Computed values

When the (001) surface of VCr2 (I4/mmm) (12.9 Å film) is calculated with PET-OMat-S (machine-learned potential), the surface energy σ is 3.45 J m-2.